DFT results

compound	symmetry	method	weighted mobility of holes [cm² V⁻¹ s⁻¹]	basal-plane hole mobility (tetragonal, trigonal or hexagonal crystal) [cm² V⁻¹ s⁻¹]
Cd2SnSiP4	I-4	PBEsol, with HSE06's band energies	99	110